Calculations on the transfer of one hydrogen atom from CH3OH* to the surface, leaving CH3O*, on Mo(110) initially covered with 2.3 Cp rings/nm² (simulation cell of 1.75 nm² in the surface plane) with optB88-vdW//rev-vdW-DF2 (remark: the same calculation in rev-vdW-DF2 missed its lab check on clean surfaces' barriers; the barrier may be too high, as the path starts above the reactants' lowest state; the clean surface's cell may differ in width) yield a change in apparent activation energy relative to the clean surface, both measured from the gas phase of 0.25 eV.